Calculated properties

Within TASK, Pt6FeCo5 (Immm) is found to have a density of states within about 0.4 eV of the Fermi level of 0.854 states/eV per atom, a spin polarisation near the Fermi level of -73.65 % and a largest spin moment on one atom of 3.471 μB.